Calculated properties

Q: What does HSE06 on r2SCAN geometries give for B on Si's site at the Si core of the Lomer edge dislocation in SiC in F-43m (Burgers vector 1/2⟨110⟩, line along ⟨110⟩, glide plane (001), core structure: 5/7 ring, one defect per 12.3 Å of line) (remark: the same calculation in r2SCAN missed its lab check in Si; the crystal between the cell's cores is strongly sheared)?
A: The dislocation binding energy with the Fermi level at the middle of the band gap, positive if attractive, defect charge -1 in the bulk and +1 at the dislocation core is 1.30 eV, the binding energy to the dislocation in charge state +1 (positive = attractive) is 3.32 eV, the binding energy to the dislocation in charge state 0 (positive = attractive) is 1.90 eV and the binding energy to the dislocation in charge state -1 (positive = attractive) is 1.11 eV.